Calculated properties

Compound; Symmetry; Case; Method; Nearest-neighbor distance of Hg in bulk, q = 0 [Å]; Löwdin atomic charge on Hg in the bulk (q = 0) [e]; Bulk defect relaxation volume (q = 0) [Å^3]
zinc oxide (ZnO); P63mc; Hg replacing Zn at a screw-type threading dislocation with a c-type Burgers vector, [0001] Burgers vector, [0001] line, energetically preferred core among those found, defect–defect distance along the line 10.4 Å; DFT-r2SCAN; 2.23; 1.27; 9.3